First-principles data

α′-Ag3In in Pm-3m, at 7.5 GPa / DFT (LDA) / Fermi-surface average of vF 12.98 10⁵ m/s
D022 VAl3 in I4/mmm, uniaxial strain ε = +4.5% along [110] / DFT-PBEsol / Fermi-surface average of vF 2.036 10⁵ m/s / E_strained − E_unstrained 23.85 meV atom⁻¹ / uniaxial stress σ (positive in tension) 11.08 GPa
α-Zr in P63/mmc, +1.2% uniaxial strain along [11-20] / DFT-PBEsol (remark: doubtful) / Fermi-surface average of vF 2.914 10⁵ m/s
AgAl3 in Pm-3m / DFT-PBEsol (remark: doubtful) / Fermi-surface average of vF 13.29 10⁵ m/s